Simulation summary

Crystal & Space group & Case & Functional & Remark & Result \\
\hline
La3VO5(OH)3 & P21/m & (121) surface, ending in H (out of VO2H) over O (out of O2H), OH (out of O2H), 4 O, VO2 (out of VO2H) and 3 La, from the bulk band edges & r2SCAN+U & - & E_vac − E_CBM 1.93 eV \\
monoclinic Cu2ZnSiS4 & #7 & missing S atom, Wyck. 2a, frac. coords. 0.62 0.14 0.99 & DD-RSH-CAM & - & E(2+/0) - E_VBM 0.68 eV; E_CBM - E(2+/0) 3.05 eV; E(0/-) - E_VBM 2.74 eV; E_CBM - E(0/-) 0.99 eV; E(-/2-) - E_VBM 2.94 eV; E_CBM - E(-/2-) 0.80 eV \\
rhombohedral ordered GeTe0.5Se0.5 & #160 & substitutional Nd on the Ge site, Wyck. 3a, frac. coords. 0 0 0.17 & r2SCAN+rVV10 with HSE06 band edges & further charges may be stable; 4f levels left out & E(+/-) - E_VBM 0.10 eV; E_CBM - E(+/-) 0.36 eV; E(-/3-) - E_VBM 0.24 eV; E_CBM - E(-/3-) 0.21 eV \\
NbO & Pm-3m & dilute Ga solute & r2SCAN & it replaces Nb & solution energy E_sol at solute saturation 2.15 eV; volume change 1.3 Å³ per solute atom \\
orthorhombic U2O2Cl5 & #65 & - & r2SCAN & - & calculated band gap 0.00 eV \\
Bi2ZnZrO6 & R3 & Cr on Zr's site & r2SCAN with HSE06 band edges & - & E(-/4-) - E_VBM 3.87 eV; E_CBM - E(-/4-) 0.39 eV \\
Ca3Zn3Te2O12 garnet & - & interstitial H atom, under the most favorable growth conditions for the defect & r2SCAN with HSE06 band edges & - & defect formation energy at mid-gap 0.10 eV \\
cubic Fe2MoAl & #225 & (111) slab, outermost layer Fe, subsurface Mo & r2SCAN & - & electron work function 4.20 eV \\